At the r2SCAN+D3(BJ) level, C10Br8N2 (#14) shows a lowest optical-branch frequency at the BZ center (negative for an imaginary mode) of 13.40 cm^-1. According to PET-OMat-S (machine-learned potential), ordered Cd0.5Zn0.5Te (#160) has a lowest optical-branch frequency at the BZ center (negative for an imaginary mode) of 32.82 cm^-1.